## AlAg<sub>2</sub>F<sub>6</sub> (001) [P2<sub>1</sub>/c], Ag termination above F
r2SCAN results
sphere-integrated magnetisation of the outermost silver atoms: 0.24 Bohr magnetons

## Ag5BiO4 [P21/c], (001) surface, ending in Ag over O, from the bulk band edges
HSE06 results
electron affinity χ: 2.98 eV

## TiMg<sub>6</sub>O<sub>8</sub> [Fm-3m], O<sub>i</sub>
r²SCAN with HSE06 band edges results
acceptor level (0/-1) above E<sub>v</sub>: 4.20 eV
acceptor level (0/-1) below E<sub>c</sub>: 1.27 eV
double acceptor level (-1/-2) above E<sub>v</sub>: 4.80 eV
double acceptor level (-1/-2) below E<sub>c</sub>: 0.67 eV

## IrAl<sub>2</sub>In<sub>2</sub>Ba<sub>5</sub>O<sub>13</sub>Cl (0001) [P6<sub>3</sub>/mmc], a half-occupied layer of BaOCl termination above Al
r2SCAN results
change in distance of the outermost Ba atoms from the slab midplane on relaxation: -0.24 Å
change in distance of the outermost O atoms from the slab midplane on relaxation: -0.31 Å
change in distance of the outermost Cl atoms from the slab midplane on relaxation: 0.34 Å

## Sc2S1.1Se1.9 [Fddd], random alloy
r2SCAN results
volume: 23.2 Å3/atom

## Be2PN3 [Cmc21], Mn on Be's site
r²SCAN with HSE06 band edges results
donor level (+1/0) above E<sub>v</sub>: 2.32 eV
donor level (+1/0) below E<sub>c</sub>: 4.01 eV
acceptor level (0/-1) above E<sub>v</sub>: 5.31 eV
acceptor level (0/-1) below E<sub>c</sub>: 1.01 eV
double acceptor level (-1/-2) above E<sub>v</sub>: 5.76 eV
double acceptor level (-1/-2) below E<sub>c</sub>: 0.57 eV

## ScPSe<sub>3</sub> [R-3]
r²SCAN+rVV10 results
volume: 23.8 Å3/atom

## cubic BaTiO3 [Pm-3m], (211) surface, ending in half a plane of O over BaTiO
r2SCAN results
isotropic surface stress f (tensile positive): -0.4 N/m

## GeSiSe3 [C2/m], F on Se's site, site 4i at 0.31 0 0.12
HSE06 results
donor level (+1/0) above E<sub>v</sub>: 0.76 eV
donor level (+1/0) below E<sub>c</sub>: 0.78 eV
acceptor level (0/-1) above E<sub>v</sub>: 0.79 eV
acceptor level (0/-1) below E<sub>c</sub>: 0.75 eV

## Ge<sub>3</sub>N<sub>4</sub> [P31c], Ga<sub>Ge</sub>, site 6c at 0.09 0.83 0.3
HSE06 results
remark: further charges may be stable
acceptor level (0/-1) above E<sub>v</sub>: 0.80 eV
acceptor level (0/-1) below E<sub>c</sub>: 3.00 eV

## (010) Tb3InS6 surface [Pnnm], top layer half a layer of In, then S, from the bulk band edges
HSE06 results
remark: 4f levels left out
ionization potential: 6.73 eV

## CaZnOS [P63mc], S vacancy
DD-RSH-CAM results
transition level (+2/0) above E<sub>v</sub>: 2.30 eV
transition level (+2/0) below E<sub>c</sub>: 2.67 eV
acceptor level (0/-1) above E<sub>v</sub>: 4.41 eV
acceptor level (0/-1) below E<sub>c</sub>: 0.56 eV
double acceptor level (-1/-2) above E<sub>v</sub>: 4.87 eV
double acceptor level (-1/-2) below E<sub>c</sub>: 0.10 eV

## Ga5As3Se3 [Pmm2], Se on Ga's site, site 2h at 0.5 0.17 0.5
r²SCAN+rVV10 with HSE06 band edges results
unpaired electron number in the q = +1 state: 0.00
unpaired electron number in the q = 0 state: 1
unpaired electron number in the q = -1 state: 0.00

## CrHgPb<sub>2</sub>O<sub>6</sub> (011) [P-1], Pb (out of PbO) termination above O (out of PbO) and Hg, from the bulk band edges
r²SCAN+rVV10 results
ionization potential: 5.33 eV

## AlZn<sub>2</sub>AgS<sub>4</sub> (101) [I-42m], a half-occupied layer of Ag termination above S, from the bulk band edges
HSE06 results
electron affinity χ: 3.56 eV

## cubic Y2O3 [Ia-3], Ge on Y's site next to Zr on Y's site
r2SCAN results
remark: some electrons of Ge_Y(-2) may be the host's own
pair binding energy (energy cost of separating the pair) for (Ge<sub>Y</sub>-Zr<sub>Y</sub>)′′ from Ge<sub>Y</sub>′′ + Zr<sub>Y</sub><sup>×</sup>: 0.91 eV